At the SevenNet-0 (machine-learned potential) level, LaPtSn2 (P21/m) shows a lowest optical phonon frequency at Γ (imaginary shown as negative) of 32.83 cm⁻¹.